Simulation summary

formula & case & functional & remark & result \\
\hline
clean W(110) & reaction HfCpCl3 → Hf(C5H5)Cl2* + Cl* (HfCpCl3 = trichloro(cyclopentadienyl)hafnium) at a full inhibitor layer of butanethiol (bound by BuSH → C4H9S* + ½ H2; 6.1 per nm²), 1.48 nm² cell & r²SCAN+rVV10 & not checked against measurements; from a constrained structure, not a true saddle; its electronic state is in doubt & transition-state energy (relative to the separated reactants) 5.02 eV; activation barrier (from the adsorbed state) 5.34 eV \\
amorphous HfO2 with 6.7 OH per nm² & reaction O-[C8H11O2Si]* + HfCp(NMe2)3 → O-Hf(C5H5)(NMe2)2* + [C8H11O2Si]NMe2* (HfCp(NMe2)3 = (cyclopentadienyl)tris(dimethylamido)hafnium) at a full inhibitor layer of trimethoxy(phenyl)silane (bound by SiPh(OMe)3 + H* → SiC8H11O2* + CH4O; 2.5 per nm²), less one molecule per cell,, 1.19 nm² cell & optB88-vdW//r²SCAN+rVV10 & not checked against measurements; an unconfirmed saddle; one patch of a glass that a learned potential made; other bonds change too; the reference layer relaxed to a lower form & transition-state energy (relative to the separated reactants) 0.77 eV; activation barrier (from the adsorbed state) 2.15 eV \\
bare Cu(111) & reaction [C4H7O2]* + HfCl4 → Cl* + [C4H7O2]HfCl3* at a full inhibitor layer of butanoic acid (bound by nPrCOOH → C4H7O2* + ½ H2; 6.1 per nm²), less one molecule per cell,, 1.48 nm² cell & r²SCAN+rVV10 & not checked against measurements; the top may be a constrained point on the way into the layer & transition-state energy (relative to the separated reactants) 0.31 eV \\
amorphous Al2O3 with 7.2 OH/nm² & reaction O-H* + Si(nPr)Cl3 → O-Si(nPr)Cl2* + HCl (Si(nPr)Cl3 = trichloro(propyl)silane), 1.11 nm² cell & optB88-vdW//r²SCAN+rVV10 & r2SCAN+rVV10 missed its lab check on barriers; a lower path may exist; an adduct forms first, over the path's highest saddle; one patch of a glass that a learned potential made; other bonds change too; the slab has a lower form & transition-state energy (relative to the separated reactants, after an earlier step) -0.78 eV \\
non-crystalline Si3N4 with 4.3 surface NH2 and 4.3 surface NH per square nanometer & reaction [C8H18O3P]* + Mo(CO)6 → [C8H18O3P]Mo(CO)5* + CO at a full inhibitor layer of octylphosphonic acid (bound by OctPO3H2 + NH2* → PC8H18O3* + NH3; 4.3 per nm²), 1.16 nm² cell & r²SCAN+rVV10 & not checked against measurements; from a constrained structure, not a true saddle; its edge-sharing tetrahedra may be unusually reactive; one patch of a glass that a learned potential made; the slab has a lower form & transition-state energy (relative to the separated reactants) 3.92 eV; activation barrier (from the adsorbed state) 4.41 eV \\
amorphous WO3 with an OH density of 4.1 nm⁻², as a model of native W oxide & reaction O-[C5H13O2Si]* + MoO2Cl2 → O-MoOCl2(O[C5H13O2Si])* at a full inhibitor layer of trimethoxy(propyl)silane (bound by Si(nPr)(OMe)3 + H* → SiC5H13O2* + CH4O; 2.0 per nm²), less one molecule per cell,, 1.46 nm² cell & ωB97M-V//r²SCAN+rVV10 & not checked against measurements; from a constrained structure, not a true saddle; one patch of a glass that a learned potential made & transition-state energy (relative to the separated reactants) 1.23 eV; activation barrier (from the adsorbed state) 1.88 eV \\
NiSi(010) (bare, space group Pnma, shortest axis b) & reaction RuCp2 → C10H9Ru* + H* (by C-H scission; RuCp2 = bis(cyclopentadienyl)ruthenium), 1.13 nm² cell & RPBE//r²SCAN+rVV10 & r2SCAN+rVV10 missed its lab check on barriers; a higher saddle may lie on the way; crowded by its periodic images; the slab has a lower form & transition-state energy (relative to the separated reactants) 1.60 eV \\
clean Ru(0001) & reaction [C4H9S]* + HfCp2Me2 → Me* + [C4H9S]Hf(C5H5)2Me (HfCp2Me2 = bis(cyclopentadienyl)dimethylhafnium) at a full inhibitor layer of butanethiol (bound by BuSH → C4H9S* + ½ H2; 5.7 per nm²), 1.57 nm² cell & rev-vdW-DF2//r²SCAN+rVV10 & not checked against measurements; an inhibitor lifts off the surface, over an unknown barrier; from a constrained structure, not a true saddle & transition-state energy (relative to the separated reactants) 6.46 eV; activation barrier (from the adsorbed state) 6.94 eV \\
clean Co(0001) & reaction [C4H9S]* + CoCp(CO)2 → [C4H9S]Co(C5H5)(CO)* + CO (CoCp(CO)2 = dicarbonyl(cyclopentadienyl)cobalt) at a full inhibitor layer of butanethiol (bound by BuSH → C4H9S* + ½ H2; 6.1 per nm²), 1.47 nm² cell & optB88-vdW//r²SCAN+rVV10 & not checked against measurements; from a constrained structure, not a true saddle & transition-state energy (relative to the separated reactants) 4.36 eV; activation barrier (from the adsorbed state) 4.83 eV \\
bare cubic TaN(100), distorted & reaction [C2H3O2]* + HfCl4 → Cl* + [C2H3O2]HfCl3* at a full inhibitor layer of acetic acid (bound by AcOH → C2H3O2* + ½ H2; 5.2 per nm²), 1.54 nm² cell & r²SCAN+rVV10 & not checked against measurements; the ideal slab's distortion is peculiar to this cell & transition-state energy (relative to the separated reactants) 0.46 eV \\
amorphous MoO3 with 4.1 OH per nm² (a model of molybdenum's native oxide) & reaction O-[C3H9Si]* + MoCl5 → O-MoCl4* + [C3H9Si]Cl at a full inhibitor layer of (dimethylamino)trimethylsilane (bound by SiMe3(NMe2) + H* → SiC3H9* + C2H7N; 2.7 per nm²), 1.46 nm² cell & rev-vdW-DF2//r²SCAN+rVV10 & not checked against measurements; an unconfirmed saddle; one patch of a glass that a learned potential made & transition-state energy (relative to the separated reactants) 2.12 eV; activation barrier (from the adsorbed state) 2.72 eV \\
TiN(111), with a full layer of O in the places of the next N, and H on one O in three, carrying the product of O-H* + Ru(dmbd)(CO)3 → O-Ru(CO)3(dmbd·H)* & reaction Ru(CO)3(dmbd·H)* + H2 → RuH(CO)3(dmbd·H)* + H* (with that H on an atom that held the fragment), 0.93 nm² cell & r²SCAN+rVV10 & not checked against measurements & transition-state energy (relative to the separated reactants) 0.00 eV; reaction energy (from the separated reactants to the adsorbed products) -0.40 eV \\
amorphous SiO2 with 4.1 OH/nm² & reaction Mo(CO)6 → Mo(CO)5* + CO at a full inhibitor layer of octylphosphonic acid (bound by OctPO3H2 + OH* → PC8H18O3* + H2O; 4.1 per nm²), less one molecule per cell,, 1.45 nm² cell & r²SCAN+rVV10 & not checked against measurements; an unconfirmed saddle; one patch of a glass that a learned potential made; the reference layer relaxed to a lower form; the slab has a lower form & transition-state energy (relative to the separated reactants) 1.46 eV; activation barrier (from the adsorbed state) 1.94 eV; shift of the transition-state energy by the inhibitor (inhibited less uninhibited surface, each at its best site) 1.09 eV \\
bare C54-TiSi2(001) & reaction Ru(PhEt)(Et-chd) → Ru(PhEt)* + Et-chd* (with further changes of bonds; Ru(PhEt)(Et-chd) = (1-ethyl-1,4-cyclohexadiene)(ethylbenzene)ruthenium), 1.57 nm² cell & r²SCAN+rVV10 & this method missed its lab check on barriers; a higher saddle may lie on the way; crowded by its periodic images; other bonds change too; the saddle may be that of another motion; the slab has a lower form & transition-state energy (relative to the separated reactants) -3.09 eV \\
(2×1)-reconstructed Si(100) with each dimer capped by one NH2 and one H (NH2 groups all on the same side of the row) & reaction N-H* + MoO2Cl2 → N-MoO2Cl* + HCl at a full inhibitor layer of butanethiol (bound by BuSH + NH2* → C4H9S* + NH3; 3.4 per nm²), less one molecule per cell,, 1.18 nm² cell & r²SCAN+rVV10 & not checked against measurements; an unconfirmed saddle & transition-state energy (relative to the separated reactants) 0.19 eV; activation barrier (from the adsorbed state) 1.36 eV; shift of the transition-state energy by the inhibitor (inhibited less uninhibited surface, each at its best site) 0.87 eV \\
clean Mo(110) & reaction [C4H9S]* + MoO2Br2 → Br* + [C4H9S]MoO2Br* at a full inhibitor layer of butanethiol (bound by BuSH → C4H9S* + ½ H2; 5.9 per nm²), 1.54 nm² cell & r²SCAN+rVV10 & not checked against measurements; the top may be a constrained point on the way into the layer & transition-state energy (relative to the separated reactants) 1.04 eV \\